Calculated properties

GGA-PBEsol run on In3AuPd12 in No. 123 finished: density of states within about 0.4 eV of the Fermi level = 0.808 states/eV per atom
GGA-PBEsol run on NiPd2Sc in No. 123 finished: density of states within about 0.4 eV of the Fermi level = 0.898 states/eV per atom, spin polarisation near the Fermi level = -17.69 %, largest spin moment on one atom = 0.243 μB
GGA-PBEsol run on Al4CuAgNi in No. 6 finished: density of states within about 0.4 eV of the Fermi level = 0.359 states/eV per atom, energy of mixing from Ag2CuAl4 and Ni2CuAl4 in the R3m structure = 30.64 meV/atom
GGA-PBEsol run on HfZr3N2 in P-3m1, neutral N vacancy (next to 2 Hf and 4 Zr), 36-atom cell finished: density of states within about 0.4 eV of the Fermi level = 0.742 states/eV per atom
SOGGA run on Ag7Cu3 in R-3m finished: density of states within about 0.4 eV of the Fermi level = 0.290 states/eV per atom
HSE03 run on Pd3Se4 in No. 166, Vac_Se^0 center (site 1 of 2), 28-atom supercell finished: density of states within about 0.4 eV of the Fermi level = 0.406 states/eV per atom
DFT-LDA run on Co2PtPdSi2 in P4mm finished: density of states within about 0.4 eV of the Fermi level = 0.846 states/eV per atom
r²SCAN run on GaMn2Mo in No. 123, W_Mo center, W doping level: 12.5% (remark: doubtful) finished: density of states within about 0.4 eV of the Fermi level = 0.736 states/eV per atom, spin polarisation near the Fermi level = 40.40 %, net spin moment of the cell = 39.32 μB, largest spin moment on one atom = 2.931 μB
rSCAN run on RuTiSi in No. 62 (remark: doubtful: the average over energy may be far from the value at the Fermi level itself, and can even change the other way) finished: density of states within about 0.4 eV of the Fermi level = 0.458 states/eV per atom
OFR2 run on Ag3La5 in No. 123, Y_La center (next to 8 Ag and 6 La), substituted fraction x = 1/20 finished: density of states within about 0.4 eV of the Fermi level = 1.228 states/eV per atom
r²SCAN+SOC run on YLa3Sb4 in No. 65 finished: density of states within about 0.4 eV of the Fermi level = 0.124 states/eV per atom
r²SCAN+SOC run on Al5Fe in No. 140, Hg_Al center (2-fold site), substituted fraction x = 1/40 finished: density of states within about 0.4 eV of the Fermi level = 0.558 states/eV per atom
rVV10 run on NbFe2 in Fd-3m, Mo substituting for Fe, 1 in 16 finished: density of states within about 0.4 eV of the Fermi level = 1.320 states/eV per atom, spin polarisation near the Fermi level = -4.26 %, net spin moment of the cell = 11.32 μB, largest spin moment on one atom = 1.017 μB
GGA-PBEsol run on Sr2MgIr4Ge3 in P-4m2, Zn substituting for Mg, 1 in 4 finished: density of states within about 0.4 eV of the Fermi level = 0.380 states/eV per atom
MS-PBEl run on Mo2Si5C7 in No. 160, In_Mo center (site 2 of 2), In doping level: 25% finished: density of states within about 0.4 eV of the Fermi level = 0.211 states/eV per atom
r²SCAN+D3(BJ) run on Hf4Se7Te in No. 156 finished: density of states within about 0.4 eV of the Fermi level = 0.152 states/eV per atom
GGA-PBEsol run on Nb2TiAs in No. 1, Vac_Nb^0 center (14-fold site), 32-atom supercell (remark: doubtful: it relaxed to a cell whose proportions differ from the given one's by over 8%) finished: density of states within about 0.4 eV of the Fermi level = 0.873 states/eV per atom
BEEF-vdW run on Ga2NiBa in No. 63, Ag_Ni center, substituted fraction x = 1/8 finished: density of states within about 0.4 eV of the Fermi level = 0.570 states/eV per atom
r²SCAN run on Au2YMg in No. 123, Vac_Au^0 center, 32-atom supercell finished: density of states within about 0.4 eV of the Fermi level = 0.470 states/eV per atom
r²SCAN run on Ti2Ge in No. 157, Si_Ge center (site 1 of 2), substituted fraction x = 1/9 finished: density of states within about 0.4 eV of the Fermi level = 0.647 states/eV per atom
r²SCAN run on Al4Cu2Co in No. 12, Au_Cu center, substituted fraction x = 1/10 finished: density of states within about 0.4 eV of the Fermi level = 0.491 states/eV per atom
GGA-PBEsol run on Sn2Zr3HfN2 in No. 156, Zr_Hf^0 center, 32-atom supercell (remark: doubtful) finished: density of states within about 0.4 eV of the Fermi level = 0.470 states/eV per atom
HSEsol run on Co2MnGe in No. 225, As_Mn center, As doping level: 25% finished: density of states within about 0.4 eV of the Fermi level = 0.273 states/eV per atom, spin polarisation near the Fermi level = 10.35 %, net spin moment of the cell = 18.89 μB, largest spin moment on one atom = 3.726 μB
GGA-PBEsol run on Cu2Co5Ru in No. 71 finished: density of states within about 0.4 eV of the Fermi level = 1.335 states/eV per atom, spin polarisation near the Fermi level = -41.11 %, largest spin moment on one atom = 1.409 μB
r²SCAN run on TiZrSe3Te in No. 156, Vac_Te^0 center, 54-atom supercell finished: density of states within about 0.4 eV of the Fermi level = 0.374 states/eV per atom
DFT-LDA run on fluorite-type Sn2Pt, Pd_Sn center, substituted fraction x = 1/16 finished: density of states within about 0.4 eV of the Fermi level = 0.384 states/eV per atom
optB88-vdW run on NiMoB2 in No. 11 finished: density of states within about 0.4 eV of the Fermi level = 0.315 states/eV per atom
r²SCAN+D3(BJ) run on Mo3TiS2Se6 in No. 8, Cl_S center (next to 1 Mo and 2 Ti), substituted fraction x = 1/4 finished: density of states within about 0.4 eV of the Fermi level = 0.250 states/eV per atom
DFT-LDA run on ZnCaGe in No. 157, Ca_Ge^0 center (3-fold site), 27-atom supercell finished: density of states within about 0.4 eV of the Fermi level = 0.317 states/eV per atom
GGA-PBEsol run on D024 Pt3Ti, Fe_Ti center (site 2 of 2), substituted fraction x = 1/8 finished: density of states within about 0.4 eV of the Fermi level = 0.586 states/eV per atom, spin polarisation near the Fermi level = -17.56 %, net spin moment of the cell = 4.787 μB, largest spin moment on one atom = 3.392 μB
r²SCAN run on AlIn3La2 in No. 69, Zr_La center (14-fold site), substituted fraction x = 1/12 finished: density of states within about 0.4 eV of the Fermi level = 0.495 states/eV per atom
HSE run on Zr5NbC6 in C2/m finished: density of states within about 0.4 eV of the Fermi level = 0.159 states/eV per atom